Simulation summary

Crystal & Case & Method & Remark & Ground-state Bader charge of Mo [e] & q_Bader(Mo) with the core hole (hole charge included) [e] \\
\hline
Mo(110), with half a layer of O in threefold hollows (2×1) & surface Mo atom (bonded to H, O and 10 Mo, and to N of the adsorbate; 1.1 Å below the adsorbate-free surface's top heavy atom) beside the adsorbed product of the step NH3 → NH2* + H* (NH3 dissociates at a bond to H), coverage 0.89 per nm² & r²SCAN on r²SCAN+rVV10 geometries & the product may have lower forms & 0.73 & 0.27 \\